DFT results

Calculations on a C atom (in C12H33N4Ti; bonded to 3 H and N; one of 4 alike) of reacted Ti(NEtMe)4 (turned into C12H33N4Ti (with H from the slab, on O)) on α-cristobalite SiO2(101) with 4.9 single silanols per nm² (coverage 0.61 per nm²) with HSE06 ΔSCF on r2SCAN+rVV10 geometries (remark: not checked against measurements; other products may be lower) yield a core-level C 1s binding-energy shift (relative to C bonded to 3 H and N in gaseous Ti(NEtMe)4) of -0.11 eV.